First-principles data

| Compound | Symmetry | Case | Functional | Remark | Result |
|---|---|---|---|---|---|
| Ca7MgC16 | Fmmm | - | PBEsol | doubtful | mh* (harmonic average over directions) 1.315 m_0 |
| trigonal Fr2ThI6(10-10) slab | P-3m1, No. 164 | t_film = 14.5 Å | LDA | - | valence band maximum below the vacuum level 5.82 eV |
| orthorhombic HfZrCo2Zn | Imm2, No. 44 | - | PBEsol | doubtful: it relaxed to a cell whose proportions differ from the given one's by over 8% | average volume per atom 15.1 Å³/atom |
| monoclinic Cu2In2S3Te | C2, No. 5 | substitutional cadmium on the copper site (CdCu), 1-in-8 replacement | HSE06 | - | calculated max. energy gap near EF 0.746 eV; calculated energy gap between occupied and unoccupied states 0.000 eV |
| Ti2Ru3Ni2Al3 | C2/m | (110) surface, 8.0 Å film | r²SCAN+rVV10 | - | WF 4.53 eV |
| orthorhombic MgPdGa(010) slab | Pnma, No. 62 | t_film = 6.3 Å | PET-MAD-S 1.6 (machine-learned potential) | - | surface energy γ 1.21 J m⁻² |
| monoclinic Sb2SeTe2 | P21/m, No. 11 | - | PET-MAD-S 1.6+D3(BJ) (machine-learned potential) | - | min. optical phonon freq. at Γ (imag. as negative) 41.20 cm-1 |
| rhombohedral Ca2LaRuO6 | R-3, No. 148 | substitutional iridium on the ruthenium site (IrRu), 1-in-4 replacement | MGGAC | doubtful | net spin magnetization integrated over the cell 7 μ_B; maximum local spin moment 2.247 μ_B |
| tetragonal Hf2TiCrN4 | I-4m2, No. 119 | - | r²SCAN | doubtful | DOS within ~0.4 eV of EF 0.379 states/eV per atom |
| Al5BN3As3 | P3m1 | C substituting for N (site 1 of 3), 1 in 12 | HSE06 | doubtful: it includes the strain energy of another functional's geometry | substitution energy 1.14 eV |
| YbAuSb | P63mc | (10-10) surface, 4.0 Å film | HSE06 | doubtful | calculated band gap 0.21 eV |
| tetragonal LaRuGe3(100) slab | I4mm, No. 107 | t_film = 4.4 Å | r²SCAN+SOC | - | WF 4.20 eV |
| cubic TiCu2Al | Fm-3m, No. 225 | substitutional lithium on the aluminum site (LiAl), 1-in-8 replacement | HSEsol | - | DOS within ~0.4 eV of EF 0.281 states/eV per atom |
| hexagonal Ba2Cu6P3 | P-62m, No. 189 | substitutional strontium on the barium site (SrBa), 1-in-6 replacement | r²SCAN | - | substitution energy 0.18 eV |
| Hg2Zn5Se2Te5 | P1 | Bi substituting for Hg (next to 4 Te), 1 in 4 | r²SCAN | - | unit cell dimension a 4.293 Å; b 7.496 Å; unit-cell edge length c 13.17 Å; average nearest-neighbor distance at the 4-coordinate dopant site 3.094 Å; volumetric strain based on volume per atom 1.228 % |
| rhombohedral Au4InP10 | R3m, No. 160 | neutral gold vacancy defect (VAu) (3-fold site), 30 atoms/cell | PBEsol | - | DOS within ~0.4 eV of EF 0.327 states/eV per atom |